With TM, we obtain for Hf4InAl in P-6m2 a formation energy of -0.2 eV/atom.
Calculations on SrRhSi in P4/nmm with DFT (PBEsol) yield a formation energy of -0.8 eV/atom.
Calculations on monoclinic Al$_3$CuIrMo in P2/m, monoclinic with SevenNet-0 (machine-learned potential) yield a formation energy of -0.3 eV/atom.
Calculations on NiAg2SnTe4 in I-42m with MS0 (remark: doubtful: it includes the strain energy of another functional's geometry) yield a formation energy of -0.1 eV/atom.